Formula  Space group  Case  Functional  Remark  Result
Ti₂AlC  P6₃/mmc  Cu interstitial (Cuᵢ)  r²SCAN  -  Cu Bader charge -2.40 e; local magnetic moment on Cu 0.0 Bohr magnetons; V_rel 8.1 Å^3; nearest Cu–Al separation 2.23 Å; nearest Cu–Ti separation 2.85 Å
extra copper atom in CH₂-bridged organosilicate glass (SiCOH) with a CH₂ bridge fraction of 0.25  -  charge 0 e, most stable site in each amorphous cell, cell-averaged  r²SCAN  the glass is a bond-switching model  q_Bader(Cu) 0.64 e; spin moment of the whole cell (N↑ − N↓) 1 Bohr magnetons
WC  P-6m2  Cu interstitial (Cuᵢ)  r²SCAN  -  Cu Bader charge -0.20 e; local magnetic moment on Cu 0.0 Bohr magnetons; V_rel 13.2 Å^3; nearest Cu–C separation 1.84 Å; nearest Cu–W separation 2.33 Å
Ru  P6₃/mmc  Cu solute atom at an Ru lattice site, coherent TB on (10-11),  r²SCAN  -  Cu Bader charge, tighter site in the fault plane 0.03 e; Cu nearest-neighbor distance, tighter site in the fault plane 2.536 Å; QTAIM charge of Cu at a site remote from the fault 0.07 e; Cu nearest-neighbour distance far from the fault plane 2.652 Å; ΔV_rel at a site remote from the fault plane -1.2 Å^3
one Cu atom on free-standing monolayer 1T-PtSe2 with one Pt vacancy  -  where it lands from above  r2SCAN+rVV10  -  q_Bader(Cu) 0.40 e; closest Cu–Se distance 2.35 Å
adsorbate-free Cu(111)  -  surface Cu atom (bonded to 9 Cu, and to N of the adsorbate; 0.2 Å above the adsorbate-free surface's top heavy atom; one of 2 alike) beside the adsorbed product of the step SiMe3(NMe2) → SiMe3* + NMe2*, surface concentration Γ = 1.14 nm⁻²  r2SCAN on r2SCAN+rVV10 geometries  the product may have lower forms  ground-state Bader charge of Cu 0.18 e; Bader charge on Cu in the core-hole state, including the charge of the hole 0.67 e
Os  P6₃/mmc  Cu diffusion via vacancies, on the Os sublattice, in a pair with one Os vacancy  r²SCAN  -  net Bader charge of the Cu atom in the transition state 0.13 e; local magnetic moment on Cu in the transition state 0.01 Bohr magnetons; saddle-point relaxation volume -3.4 Å^3; d_min(Cu-Os) at the TS 2.41 Å
Cu atom dissolved interstitially in amorphous GeS₂  -  q = +1, mean over supercells  r²SCAN  a learned potential made the glass; the guest binds to a flaw of the glass in some cells  Bader charge of copper (Cu) at the beginning of the diffusion hop 0.55 e; total magnetisation at the starting point of the migration path 0 Bohr magnetons; first-neighbor distance of Cu at the starting point of the migration path 2.20 Å; strain energy of the amorphous host at the initial state of the hop 0.32 eV